- W4BS (space group #119): PBE a 4.587 Å, lattice parameter c 8.185 Å, mass per unit volume 15.01 g/cm3, avg. NN distance rNN 2.242 Å
- Sn5ZnO6 (space group #164): PBEsol ΔEf -0.9 eV atom⁻¹
- MnSTe (space group #187): vdW-DF-C09 mean density of states in a window of roughly ±0.2 eV centred on EF 0.656 states/eV per atom, spin polarization around the Fermi energy 58.66 %, largest single-site spin moment (m_max) 1.662 μ_B
- ordered CdS0.875Se0.125 (space group #156), +1.5% uniaxial strain along [1-100]: Stillinger-Weber (force field) strain-induced change in total energy 1.762 meV per atom, uniaxial tensile stress (negative in compression) 1.488 GPa
- S (space group Pm-3m): AM05 mean density of states in a window of roughly ±0.2 eV centred on EF 0.440 states/eV per atom
- Na4BN2Cl (space group #123): PET-MAD-S 1.6 (machine-learned potential) V/N 26 A^3/atom
- FeCo2Ni3 (space group #10), +1% biaxial strain in the (001) plane: LDA longest Co bond length in the first coordination shell 2.475 Å, strain along the (001) plane normal -0.558 %
- GeTiO4 (space group #164), +1.5% uniaxial strain along [11-20]: PBEsol a 5.731 Å, lattice parameter c 18.90 Å, mass per unit volume 2.254 g/cm3, avg. NN distance rNN 1.755 Å, shortest Ge–neighbor distance in the first coordination shell 1.737 Å, longest Ge bond length in the first coordination shell 1.747 Å
- HfZr2TiSi4 (space group #25): PBE (remark: doubtful: it includes the strain energy of another functional's geometry) ΔEf -0.5 eV atom⁻¹
- Pb2ZrTiO6 (space group #107): PBE (remark: doubtful) lattice parameter c 8.659 Å
- Mg2CdZn3O6 (space group #146), +2.4% uniaxial strain along [0001]: PET-OMat-S (machine-learned potential) lowest zone-center optical phonon frequency (negative if imaginary) 82.98 1/cm
- Zn3O2Se (space group #187), at 5 GPa: revPBE mean density of states in a window of roughly ±0.4 eV centred on EF 0.122 states/eV per atom
- AlPN2 (space group #51): rev-vdW-DF2 mean density of states in a window of roughly ±0.2 eV centred on EF 0.265 states/eV per atom
- Y2ScNbO7 (space group #8), +2.4% biaxial strain in the (010) plane: PBE V/N 16 A^3/atom
- SnWO5 (space group #107): PBEsol (remark: doubtful: it includes the strain energy of another functional's geometry) ΔEf -1.7 eV atom⁻¹
- SrPbRu2O6 (space group #44): HSE06 largest single-site spin moment (m_max) 1.152 μ_B
- La5YO9 (space group #156): AM05 (remark: doubtful) conduction-band effective mass 1.96 m₀
- CrSbS3, 2D sheet, -1.2% biaxial strain in its plane: PBEsol (remark: doubtful) workfunction 5.1 eV
- Pb2GeSiO8 (space group #12): LDA ΔEf -1.8 eV atom⁻¹
- LiPtIn2 (space group #225): PBEsol V/N 17 A^3/atom
- WC-type TaN: PBEsol (remark: without LO-TO splitting) highest Γ-point phonon frequency 554 1/cm
- MoVS3Te, 2D sheet, +2.4% biaxial strain in its plane: r2SCAN (remark: doubtful) workfunction 6.0 eV
- Li3VO4 (space group Pnma), +3% uniaxial strain along [001], other dimensions held: r2SCAN avg. NN distance rNN 1.810 Å, shortest O–neighbor distance in the first coordination shell 1.715 Å, longest O bond length in the first coordination shell 1.966 Å
- Ga2S2Te (space group #109), +2.4% biaxial strain in the (001) plane: PBEsol (remark: doubtful) hole effective mass (harmonic mean over directions) 1.898 m₀
- BaZnAsI (space group #25): PBE+D3(BJ) V/N 38 A^3/atom
- Hf3ZrMoWN6 (space group #146), -1.2% biaxial strain in the (0001) plane: r2SCAN a 5.154 Å, lattice parameter c 17.46 Å, mass per unit volume 12.29 g/cm3, avg. NN distance rNN 2.221 Å, shortest W–neighbor distance in the first coordination shell 2.189 Å, longest W bond length in the first coordination shell 2.228 Å
- ScPtAgGa (space group #216): MACE-MPA-0 (machine-learned potential) lowest zone-center optical phonon frequency (negative if imaginary) 97.34 1/cm
- Sc2InGaO6 (space group #146), +1.5% biaxial strain in the (0001) plane, other dimensions held: PBE strain-induced change in total energy 6.622 meV per atom, average in-plane normal stress (+ tensile, − compressive) 6.107 GPa
- rocksalt YP: LDA ΔEf -1.7 eV atom⁻¹; vs measured: formation enthalpy -73.7 kcal/mol (NaCl type)
- ordered Hf0.5Zr0.5Se2 (space group #115), at 3 GPa: PBEsol volumetric change -3.140 %
- Cu3Zn2Al5 (space group #8), +2.4% uniaxial strain along [001], other dimensions held: PBEsol avg. NN distance rNN 2.495 Å, shortest Zn–neighbor distance in the first coordination shell 2.491 Å, longest Zn bond length in the first coordination shell 2.832 Å
- Y2HfTiO7 (space group #8), -3% biaxial strain in the (010) plane, other dimensions held: SevenNet-l3i5+D3(BJ) (machine-learned potential) strain-induced change in total energy 25.92 meV per atom, average in-plane normal stress (+ tensile, − compressive) -9.306 GPa